First-principles data

When CoRuRh2 in Pmmm is calculated with r2SCAN meta-GGA, the maximum sphere-projected spin moment is 2.05 μB.

We ran r2SCAN+U on AgCuAlF6 in C2/c and found that its maximum sphere-projected spin moment is 0.81 μB.

When Ba4AcIr3O12 in C2/m is calculated with r2SCAN meta-GGA, the maximum sphere-projected spin moment is 0.47 μB.

When Rb2Cu2PaSe4 in C2/m is calculated with r2SCAN+rVV10, the maximum sphere-projected spin moment is 0.98 μB.

When Sr8Mn3N9 in P21/c is calculated with r2SCAN meta-GGA, the maximum sphere-projected spin moment is 1.49 μB and the altermagnetic stabilisation energy, min E_other − min EAM is -1.5 meV per magnetic atom.

We ran r2SCAN meta-GGA on LiCa3RuO6 in R-3c and found that its maximum sphere-projected spin moment is 1.54 μB, its average spin splitting within 1 eV below the valence band maximum is 0.012 eV, its average spin splitting in the lowest 1 eV of unoccupied states is 0.008 eV and its altermagnetic stabilisation energy, min E_other − min EAM is 13 meV per magnetic atom.

We ran r2SCAN+U+rVV10 on MnVBr4 in P2/m and found that its maximum sphere-projected spin moment is 4.54 μB.

We ran r2SCAN meta-GGA on Fe2CoGaC in C2/m and found that its maximum sphere-projected spin moment is 2.26 μB.